DFT results

We ran HISS on a C dangling bond (backed by three Si) with added OH near the interface of SiO2 on the polar faces of 4H-SiC (1.0 Å deep in 4H-SiC, interface 2, C-face (000-1) 4H-SiC/SiO₂) (remark: one site in one model; shallow levels aren't counted; a lower structure may be missing) and found that its q (stable for all EF in the 4H-SiC gap) is 0.00 e.